DFT results

* Ti4In (space group Immm), (010) slab, 7.8 Å film: DFT-HSE06 work function φ 3.61 eV
* VPd2NiGe2 (space group P21/m), (100) slab, 18.6 Å film: r2SCAN+rVV10 work function φ 4.68 eV